Computed values

| formula | space group | method | bulk modulus [GPa] |
|---|---|---|---|
| MnMo3Sb4O4F36 | P1 | r2SCAN+rVV10 | 17 |
| LiIrGe4 | I4/mcm, #140 | r2SCAN+rVV10 | 109 |
| Mg3Pt4Ga | R3, #146 | r²SCAN | 135 |
| Ba6HfO8 | Fm-3m, #225 | r²SCAN | 80 |